{"formula": "In2GaAlN4", "sg": "R3m, #160", "xc": "mBJ", "hole effective mass mh* harmonically averaged over directions [m_0]": 0.537}
{"formula": "Pb6SeTe5", "sg": "P2/m, #10", "case": "+3% shear strain between [100] and [001]", "xc": "GGA-PBE", "hole effective mass mh* harmonically averaged over directions [m_0]": 0.116, "energy relative to the unstrained structure [meV per atom]": 3.866, "tangential stress [GPa]": 1.207}
{"formula": "Y2ScGaN4", "sg": "R-3m, #166", "xc": "GGA-PBE", "hole effective mass mh* harmonically averaged over directions [m_0]": 0.556, "Hill-averaged shear modulus GH [GPa]": 71.16, "polycrystalline Young's modulus (Hill) [GPa]": 187.6, "elastic stiffness constant C11 [GPa]": 309.3, "elastic stiffness constant C12 [GPa]": 124.2}
{"formula": "Sn3V2O8", "case": "2D sheet, +2.4% biaxial strain in its plane", "xc": "GGA-PBE", "hole effective mass mh* harmonically averaged over directions [m_0]": 1.377, "energy relative to the unstrained structure [meV per atom]": 1.970, "average in-plane stress σ2D (+ tensile, − compressive) [N/m]": 0.638}
{"formula": "Sr2CdP2", "sg": "Ibam, #72", "xc": "GGA-PBE", "hole effective mass mh* harmonically averaged over directions [m_0]": 0.388}
{"formula": "Pb3SeO6", "sg": "P21/m, #11", "xc": "r2SCAN+rVV10", "remark": "doubtful", "hole effective mass mh* harmonically averaged over directions [m_0]": 2.853}
{"formula": "YScGa2O6", "sg": "R3, #146", "xc": "mBJ", "remark": "doubtful", "hole effective mass mh* harmonically averaged over directions [m_0]": 2.474}
{"formula": "Cd3Ga2SnO8", "sg": "Cm, #8", "xc": "DFT-LDA", "remark": "doubtful", "hole effective mass mh* harmonically averaged over directions [m_0]": 1.773}
{"formula": "GeSi2N4", "sg": "Pm, #6", "case": "+4.5% shear strain between [010] and [100]", "xc": "GFN1-xTB (tight binding)", "hole effective mass mh* harmonically averaged over directions [m_0]": 1.978, "energy relative to the unstrained structure [meV per atom]": 4.656, "tangential stress [GPa]": 2.807}
{"formula": "BaSrZr2O6", "sg": "P4/mmm", "xc": "GGA-PBE", "remark": "doubtful", "hole effective mass mh* harmonically averaged over directions [m_0]": 1.167}
{"formula": "MgLa2O4", "sg": "I4/mmm, #139", "case": "-0.8% biaxial strain in the (001) plane", "xc": "LAK", "remark": "doubtful", "hole effective mass mh* harmonically averaged over directions [m_0]": 2.200}
{"formula": "HfZrTi2O8", "sg": "Pm", "case": "-1.5% uniaxial strain along [010]", "xc": "GGA-PBEsol", "remark": "doubtful", "hole effective mass mh* harmonically averaged over directions [m_0]": 1.129}